Formula  Symmetry  System  Functional  Remark  Activation energy for Os-vacancy-mediated diffusion at equilibrium under Os-rich conditions, referenced to the most stable site [eV]  Equilibrium activation energy for diffusion by the Al vacancy mechanism, relative to its most stable site (Os-rich limit) [eV]  Equilibrium activation energy for diffusion by the Os vacancy mechanism, relative to its most stable site (Al-rich limit) [eV]  Activation energy for Al-vacancy-mediated diffusion at equilibrium under Al-rich conditions, referenced to the most stable site [eV]
OsAl  Pm-3m  dissolved Sb, rich limits set by the pure elements or spontaneous vacancies, ignoring other compounds  optB86b-vdW on r2SCAN geometries  the same calculation in r2SCAN missed its lab check; this route is in doubt  4.71  5.54  3.38  7.15